DFT results

formula	system	theory	remark	lower bound of the common logarithm of the H-terminated Si to SiO2 uptake-rate ratio at T = 350 °C	log10 uptake rate ratio (H-terminated Si/SiO2, 350 °C, upper bound)
H-Si(100) (2×1, singly terminated dimer atoms) relative to a-SiO2 at a surface OH coverage of 4.1 nm⁻²	initial uptake of tricarbonyl(trimethylenemethane)ruthenium with no inhibitor, precursor partial pressure 10 Pa	transition-state theory on r²SCAN+rVV10 (no better than guessing on published processes)	this method missed its lab check on sticking probabilities; first steps on ideal surfaces, not a film's selectivity; one patch of a glass that a learned potential made; the limits are for a further step that takes 1 s or no time; the reference surface relaxed to a lower form; the slab has a lower form; this approach missed its lab check on selectivity; uptake on H-terminated Si is rough	-6.1	-2.8